We ran r2SCAN+rVV10 on a surface O atom (bonded to H and Ti, and to Al of the adsorbate; donating an H bond to O; 0.1 Å below the adsorbate-free surface's top heavy atom) beside the adsorbed product of the step O-H* + AlMe3 → O-AlMe2* + CH4 on hydroxylated (001) surface of anatase TiO2 with 4.7 terminal OH groups per nm² (adsorption density 0.78 nm⁻²) (remark: the real surface's full reconstruction is left out; the product may have lower forms) and found that its bond length O-H is 1.02 Å, its bond length O-Ti is 1.88 Å, its bond length O-Al (to the adsorbate) is 1.90 Å and its hydrogen-bond length from H to its acceptor (donated to O) is 1.52 Å.

We ran r2SCAN+rVV10//rev-vdW-DF2 on the reaction RhO(cod)* → RhO* + cod* on Rh(100) (cod: 1,5-cyclooctadiene) (remark: this method puts whole depositions too far uphill) and found that its reaction energy (each species adsorbed separately) is 0.34 eV.

We ran r2SCAN+rVV10 on an adsorbed Ag 3-mer on O-modified W(110) (2×1 adlayer, θ = 1/2, threefold-coordinated sites) (lowest-energy structure lying parallel to the surface) and found that its shortest Ag-Ag distance within the cluster is 2.78 Å, its shortest distance to a surface W atom is 2.79 Å, its net Bader charge on the cluster is -0.14 e, its net Hirshfeld spin moment on the cluster is 0.0 μB and its adhesion energy against the free cluster frozen in this shape (positive if bound) is 5.47 eV.

When an O atom (bonded to 1 In and 2 Ga; 3.15 Å from the defect) at an O vacancy holding one H (charge +1; as H on metal; the missing O was bonded to 3 Ga; nearest metals Ga at 1.8 Å, Ga at 1.9 Å, Ga at 2.2 Å, Ga at 3.6 Å and Ga at 3.8 Å) in amorphous indium-gallium oxide (1:5 In:Ga) is calculated with LAK on r2SCAN geometries (remark: such values missed their lab check; a learned potential made the glass), the quadrupole coupling C_Q of ¹⁷O is 5.11 MHz.